Computed values

When the (100) surface of FeRh2Sn (I4/mmm) (8.2 Å film) is calculated with DFT-PBEsol, the work function Φ is 4.67 eV.
When the Ag6LaBa2 (10-10) surface (P6/mmm, No. 191) (14.4 Å thin film) is calculated with r2SCAN+SOC, the work function Φ is 2.87 eV.
We ran DFT-HSE06 on the LiSbS (010) surface (P21/m, No. 11) (10.9 Å thin film) and found that its work function Φ is 4.22 eV.
When the (100) surface of Hf2Zr3C5 (C2/m) (4.7 Å film) is calculated with WC, the work function Φ is 3.66 eV.
When the V2ScB6 (10-10) surface (P6/mmm, No. 191) (9.1 Å thin film) is calculated with DFT-HSE06, the work function Φ is 5.48 eV.
We ran DFT (LDA) on the Au5Pd4 (100) surface (I4/mmm, No. 139) (17.0 Å thin film) (remark: doubtful) and found that its work function Φ is 5.23 eV.
We ran DFT-r2SCAN on the Co5Mn (101) surface (P4/mmm, No. 123) (11.9 Å thin film) (remark: doubtful) and found that its work function Φ is 4.46 eV.
When the ZnAgTe2 (110) surface (I-42d, No. 122) (4.4 Å thin film) is calculated with vdW-DF2, the work function Φ is 5.78 eV.
When the Zr2ScMg (110) surface (Pmm2, No. 25) (5.1 Å thin film) is calculated with TM, the work function Φ is 3.71 eV.
When the Mo3Nb (110) surface (Fm-3m, No. 225) (6.7 Å thin film) is calculated with HSE12s, the work function Φ is 4.71 eV.
We ran r2SCAN+SOC on the AlAu (100) surface (Pnma, No. 62) (6.2 Å thin film) and found that its work function Φ is 4.43 eV.
When the Cu2Ti (10-10) surface (P63/mmc, No. 194) (8.3 Å thin film) is calculated with DFT-HSE06, the work function Φ is 3.66 eV.
When the Ga2InRhSc4 (11-20) surface (R-3m, No. 166) (4.7 Å thin film) is calculated with r2SCAN+rVV10+SOC, the work function Φ is 3.51 eV.
When the (100) surface of SrCa2Pd2 (P4/mbm) (3.9 Å film) is calculated with r2SCAN+SOC, the work function Φ is 2.45 eV.
When a nanosheet of Nb2FeS6 (C2/m, No. 12) (thickness 1 layer) is calculated with SOGGA, the work function Φ is 5.58 eV.
When the Al4AuPtBa2 (010) surface (Amm2, No. 38) (6.4 Å thin film) is calculated with DFT-PBEsol, the work function Φ is 2.64 eV.
We ran DFT-PBEsol on the Sn2In3NiY3 (10-10) surface (P-62m, No. 189) (13.0 Å thin film) and found that its work function Φ is 3.54 eV.
When the alpha′-InAg3 (111) surface (Pm-3m, No. 221) (7.2 Å thin film) is calculated with sX-LDA (remark: doubtful), the work function Φ is 4.43 eV.
We ran DFT-r2SCAN on the AgPdYMg (110) surface (F-43m, No. 216) (7.2 Å thin film) and found that its work function Φ is 3.49 eV.
When substitutional Ga on the Ge site (Ga_Ge) (next to 2 S and 4 Se) in a sheet of ordered Sn0.5Ge0.5S0.75Se1.25 (sublattice concentration 1/4) is calculated with DFT-r2SCAN (remark: doubtful), the work function Φ is 6.44 eV.
When the (10-11) surface of Fr2BiF6 (P-3m1) (7.6 Å film) is calculated with DFT-PBEsol, the work function Φ is 6.15 eV.
When the Al3Au2RhZrHf2 (010) surface (Amm2, No. 38) (11.6 Å thin film) is calculated with DFT-r2SCAN, the work function Φ is 3.71 eV.
We ran N12 on substitutional Pb on the Bi site (Pb_Bi) (site 2 of 2) in a sheet of ordered Sn0.5Ge0.5Bi2Te4 (sublattice concentration 1/8) and found that its work function Φ is 4.80 eV.
When the Ga2TiZr2 (101) surface (P4/mbm, No. 127) (11.6 Å thin film) is calculated with DFT-HSE06, the work function Φ is 3.59 eV.